Simulation summary

According to DFT-LDA, VTiNbS6 in Cm, #8 (-1.5% [010] uniaxial strain) has a net magnetization of 0.00 μB/atom.
According to hybrid DFT (HSE06), La2AsSe in C2/c, #15 has a near-Fermi-level density of states (DOS, window half-width ≈ 0.4 eV) of 0.335 states/eV per atom.
At the LAK level, MgNbCo2 in Fm-3m, #225 shows a net magnetization of 0.30 μB/atom.
At the PET-OMat-S (machine-learned potential) level, Ti3Co5Al4 in Pmm2, #25 shows a V/N of 13.1 Å³ per atom.
At the optB88-vdW level, Sc2CuO4 in I4/mmm, #139 (remark: doubtful: it includes the strain energy of another functional's geometry) shows a formation enthalpy of -2.83 eV atom⁻¹.
According to SevenNet-0 (machine-learned potential), Ti2Ni4ZnAl in P-3m1 (on the lattice of Hf2Ni4ZnAl) has a compression modulus of 109 GPa.
At the r2SCAN+D3(BJ)-ATM level, YIn3AlN5 in R3m, #160 shows a reciprocal of the direction-averaged inverse hole effective mass of 0.487 mₑ.
At the PET-MAD-S 1.6 (machine-learned potential) level, LaNbP2 in R-3m shows a compression modulus of 103 GPa.
At the PET-OMAD-S (machine-learned potential) level, Pb2ZnHgTe4 in P2/m, #10 shows a compression modulus of 48 GPa.
According to DFT (r2SCAN), Sr2MoCdO6 in Fm-3m, #225 (same cell size and shape as Sr2UCdO6) has a conduction-band effective mass of 1.97 mₑ.
At the HISS level, HfZrTi2S4Se4 in C2/m, #12 (at 1 gigapascals) shows a computed Eg (direct) of 0.750 eV.
At the TASK level, C6H6IP in P21/m shows a computed Eg (direct) of 3.662 eV.
According to DFT (r2SCAN), Hf3VN in C2/m, #12 has a density of 11.76 g cm⁻³, an average nearest-neighbor distance ⟨dNN⟩ of 2.118 Å, a length of lattice vector a of 6.981 Å, a unit cell dimension b of 9.823 Å, a lattice parameter c of 5.971 Å and a conventional unit cell angle β of 124.1 deg.
According to evGW0@PBEsol, mercurous fluoride in I4/mmm, #139 has a computed Eg (direct) of 4.229 eV.
At the DFT (r2SCAN) level, TiVNb16 in C2/m shows a V/N of 17.7 Å³ per atom.
According to DFT (PBEsol), ZrTi3Co2Ge2 in Pm, #6 has a formation enthalpy of -0.58 eV atom⁻¹.